Zr2CS MAX phase (biaxial ε∥ = -3%, (10-10) plane) was studied in HSE06, where its density of states within about 0.2 eV of the Fermi energy equals 0.147 states/eV per atom.
Within HSE06, Ga2AlP2As in I-4m2 (-1.5% biaxial strain in the (001) plane) is found to have a calculated lowest direct band-gap energy E_dir of 2.368 eV.